DFT results

RbTiIO6 [P312] by an independent-particle absorption spectrum (r²SCAN, shifted to G0W0's gap) → Abbe number 36.2, variation of the optical absorption onset with polarisation 0.16 eV, theoretical maximum solar cell efficiency for a film 500 nm thick 0.0 %, optical absorption coefficient α at 315 nm 0.00 per μm, Δn(315 nm) 0.178, refractive index at a wavelength of 315 nm 1.92
RaBeCl4 [I4_1/a], gap: HSE06, wavelength: 589, thickness: 500 by an independent-particle absorption spectrum (r²SCAN+rVV10, shifted to HSE06's gap) → Abbe number 50.4
AlGeO3 [P-31m] by an independent-particle absorption spectrum (r²SCAN+rVV10, shifted to G0W0's gap) → Abbe number 59.3, variation of the optical absorption onset with polarisation 0.80 eV, theoretical maximum solar cell efficiency for a film 500 nm thick 0.0 %, optical absorption coefficient α at 230 nm 0.00 per μm, Δn(230 nm) 0.109, refractive index at a wavelength of 230 nm 1.89
lithium metavanadate [R3c], gap: own, wavelength: 589, thickness: 500 by r2SCAN → Abbe number 6.6
silicon diselenide [I-42d], gap: HSE06, wavelength: 589, thickness: 500 by an independent-particle absorption spectrum (r²SCAN+rVV10, shifted to HSE06's gap) → Abbe number 13.8